DFT results

1L-MoTe2/Rh(110) by r2SCAN+rVV10 => vacuum-level shift ΔE_vac upon sheet adsorption -0.257 eV
Ag1 Ba1 S4 V1 (space group P21/m, no. 11) by HSE06 + SOC => relaxation-time-normalized electrical conductivity of the undoped crystal at 900 K 0.00011 ×10¹⁸ per Ω m s
In0.25Al0.4375Ga0.3125N/InxAl1−xN (x = 0.25), strained to GaN (0001) by HSE06 + SOC (remark: the electron barrier from the first layer into the second missed its lab check) => conduction band discontinuity ΔEc (positive if higher in In0.25Al0.75N) 0.285 eV
Ce1 I4 K1 (space group C2/m, no. 12) by r2SCAN+rVV10 => exfoliation energy normalised by in-plane area 9.0 meV/Å^2, exfoliation energy E_exf 61 meV per atom, ionisation energy of the monolayer 5.71 eV
Os1 Sm3 (space group Pnma, no. 62) by DFT-r2SCAN => Os-site Vzz 14.2 ×10²¹ V/m², η of the EFG at Os 0.28, magnitude of the Os quadrupole coupling constant 294 MHz, highest ν_NQR(Os) 149 MHz
Ca5 Ge3 O11 (space group P-1, no. 2), Ge-site Sb (Sb(Ge)), site 2i at 0.21 0.21 0.02 by DD-RSH-CAM => transition level (+/−) above Ev 4.72 eV, transition level (+/−) below Ec 2.43 eV
Nd2 O5 S2 Ti2 (space group I4/mmm, no. 139) by DFT-HSE06 => relaxation-time-normalized electrical conductivity of the undoped crystal at 900 K 4.1e-05 ×10¹⁸ per Ω m s
Cl18 Nb6 Sc1 (space group R-3, no. 148) by DFT-HSE06 => calculated band gap 0.70 eV